DFT results

Formula & Symmetry & Functional & Remark & Magnetic moment [μB/atom] \\
\hline
H$_3$NO$_2$S$_2$ & Cm & r2SCAN+D4 & - & 0.00 \\
USc$_2$RhC$_4$ (uranium scandium rhodium carbide) & Immm & r2SCAN & - & 0.00 \\
Rb2SbCl6 & Fm-3m & r2SCAN+rVV10 & - & 0.00 \\
RaNiMn$_2$O$_6$ (radium nickel manganese oxide) & Cm & r2SCAN & the magnetic order is undecided & 0.40 \\